PBEsol predicts that Rh₂NiCu₂Al₅ in C2/m, #12 has a minimum first-shell coordination distance d_min of Rh of 2.512 Å and a d_max from Rh to its first coordination shell of 3.030 Å.